Simulation summary

With HISS, we obtain for La5NiTe2 (100) (Pbam, orthorhombic) (12.1 Å thick film) a work function Φ of 2.7 eV. With r2SCAN meta-GGA, we obtain for the (001) surface of Cr2ZrS4 (C2/m) (5.4 Å film) a work function Φ of 4.7 eV.